{"formula": "lanthanum palladium platinum nitride La4PdPtN4", "sg": "Cmmm", "xc": "vdW-DF3-opt1", "remark": "doubtful: it includes the strain energy of another functional's geometry", "energy of mixing from La2PtN2 and La2PdN2 in the I4/mmm structure [meV/atom]": -0.988}